amorphous HfO2 with 6.7 OH per nm², full inhibitor layer of 1-hexyne (bound by BuCCH + OH* → C6H9* + H2O), 1.19 nm² cell, 5.0 molecules per nm²
functional: r2SCAN+rVV10
remark: one patch of a glass that a learned potential made; the full layer is unfavourable at 200 °C and 100 Pa
mean carbon-hafnium bond length to the surface: 2.44 angstrom
mean Bader charge of the largest adsorbed fragment of a molecule: -0.65 e
inhibitor-induced change in the dipole moment of the cell, relative to the uninhibited surface, positive if its positive end points away from the surface: 0.36 e Å